1. H/Si$_{0.5}$Ge$_{0.5}$(100)-(2×1) with two H per dimer, one on each atom, surface Si atom (bonded to 3 Ge, and to Hf of the adsorbate; level with the adsorbate-free surface's top heavy atom) beside the adsorbed product of the step Si-H* + HfCl4 → Si-HfCl3* + HCl, adsorbed at an areal density of 0.82/nm²: r2SCAN+rVV10 (remark: one random arrangement of the alloy; the product may have lower forms) shortest Si–Ge bond length 2.40 Å, longest Si-Ge bond distance 2.47 Å, distance from surface Si to the bonded Hf atom of the adsorbate 2.64 Å